We ran r2SCAN on Bi at the Σ5 (310)[001] symmetric tilt grain boundary in fcc Au (substituting on the most open Au site, one solute atom per 0.54 nm²) (remark: this method missed its lab check) and found that its segregation energy from substitutional solution in bulk gold (negative when the solute is bound) is -0.90 eV.